Computed values

At the HSE06+D3(BJ) level, Sc$_{3}$AsS$_{2}$Se$_{4}$ [Cm] (+2.25% strain applied along the [010] axis) shows a calculated min. direct gap of 1.584 eV, a total energy per atom referenced to zero strain of 3.683 meV/atom and an applied uniaxial stress (σ > 0 for tension) of 2.404 GPa.
According to DFT-HSE06, Ca$_{3}$PI$_{3}$ [Pmm2] has a calculated min. direct gap of 3.031 eV.